| crystal | symmetry | functional | ΔE$_{f}$ [eV atom⁻¹] |
|---|---|---|---|
| LaSeF | P-6m2, #187 | DFT (PBEsol) | -3.02 |